formula  space group  functional  n (λ = 589 nm, E nearly ⊥ ab)  index of refraction for b-polarized light (589 nm)  index of refraction at 6° to the a-axis for a wavelength of 589 nm
RbCaCrO4  P2_1/m, No. 11  r²SCAN+U shifted to the HSE06 gap  1.81  1.81  1.87